DFT results

Formula; Space group; Functional; Result
Heusler Ni2TiGa; -; DFT (r2SCAN); "reflectance (450 nm) 46 %; reflectance (550 nm) 52 %; reflectance (633 nm) 48 %; reflectance (650 nm) 47 %"
Rb2SnTeS2; C2/m, No. 12; r2SCAN+rVV10 shifted to the HSE06 gap; "refractive index at long wavelengths 2.11; electronic permittivity 4.46; refractive index at 589 nm 2.25; birefringence at long wavelengths 0.313; birefringence at 589 nm 0.439; onset of direct absorption at 1 per μm 2.83 eV"
KPuF4; P4/mmm, No. 123; DFT (r2SCAN); "nearest neighbours (Pu–F) 2.40 Å; nearest neighbours (K–F) 2.67 Å"
Sr2Ni2Zn15; R-3m, No. 166; DFT (r2SCAN); states at the Fermi level 0.30 per eV per atom
A-site-ordered perovskite PrCu3Ru4O12; -; DFT (r2SCAN); bulk modulus 236 GPa
Y3Pd5; Cmcm; DFT (r2SCAN); "electrons per atom (filled shells, Y 4d) 1.9; band centre from the Fermi level (filled shells, Y 4d) -2.73 eV; electrons per atom (filled shells, Pd 4d) 9.3; band centre from the Fermi level (filled shells, Pd 4d) -3.29 eV"
Ce5Al; P6/mmm, No. 191; DFT (r2SCAN); "colour CIELAB (L*) 84; colour CIELAB (a*) -1; colour CIELAB (b*) 3; colour CIELAB (C*) 3"
ReAlGe; I4mm, No. 107; DFT (r2SCAN); "nearest neighbours (Re–Ge) 2.63 Å; nearest neighbours (Al–Ge) 2.65 Å"
ZrTaGa; Ima2, No. 46; DFT (r2SCAN); formation energy -0.40 eV/atom
Mg5AgIn4; P4/mmm; DFT (r2SCAN); "states at the Fermi level per eV per atom of its element (Ag 4d) 0.028; states at the Fermi level per eV per atom of its element (In 5s) 0.12; states at the Fermi level per eV per atom of its element (In 5p) 0.45"
SrPt2Ga5; Immm; DFT (r2SCAN); formation energy -0.69 eV/atom
Pt9Ga3B4; P-62c, No. 190; DFT (r2SCAN); "field gradient Vzz (Ga) 7.86 ×10²¹ V/m²; field gradient's asymmetry (Ga) 0.69; quadrupole coupling size (Ga) 32.5 MHz; highest NQR line (Ga) 17.5 MHz"
Ba2RhAgIn6; P-3m1, No. 164; DFT (r2SCAN); "mean Bader basin volume (Ba) 28.3 Å³; mean Bader basin volume (Rh) 21.6 Å³; mean Bader basin volume (Ag) 22.8 Å³; mean Bader basin volume (In) 28.8 Å³"
TiMnPd4; C2/m, No. 12; DFT (r2SCAN); "nearest neighbours (Ti–Pd) 2.67 Å; nearest neighbours (Mn–Pd) 2.68 Å"
SrAu5Sb2; Immm, No. 71; DFT (r2SCAN); "interband ε2 (0.5 eV) 35; interband ε2 (0.75 eV) 41; interband ε2 (1 eV) 31; interband ε2 (1.25 eV) 20; interband ε2 (1.5 eV) 19; interband ε2 (2 eV) 20"
K5AmMo4O16; P2/m; DFT (r2SCAN); formation energy -2.38 eV/atom
MnFeIrGa; F-43m, No. 216; DFT (r2SCAN); formation energy -0.29 eV/atom
HfTi5N4; C2/m, No. 12; DFT (r2SCAN); volume 11.8 Å³/atom
ScTiPdPt; F-43m; DFT (r2SCAN); states at Fermi level with spin-orbit coupling 1.02 per eV per atom
Ag2Al2Se3S; C2, No. 5; r2SCAN + SOC; "valence spin splitting 25 meV; valence spin splitting coefficient α 0.27 eV Å; conduction spin splitting 0.00 meV"
C18H16Cl2N2O2; P-1, No. 2; r2SCAN+rVV10; formation energy -0.16 eV/atom
Sm2ZrS5; Pnma, No. 62; DFT (r2SCAN); "field gradient Vzz (Zr) -4.87 ×10²¹ V/m²; field gradient's asymmetry (Zr) 0.84; quadrupole coupling size (Zr) 20.7 MHz; highest NQR line (Zr) 5.62 MHz"
CH4N6; P2_1/c, No. 14; r2SCAN+rVV10; "energy above hull 275 meV/atom; cohesive energy 4.10 eV/atom; density 1.69 g/cm³"
In2MoSbO8; Cmmm, No. 65; r2SCAN+U; "gap slope with pressure 6.1 meV/GPa; calculated gap slope with log volume -1.17 eV; calculated least direct gap slope with log volume -1.11 eV; log moment slope with log volume 0.43; hydrostatic bulk modulus 191 GPa"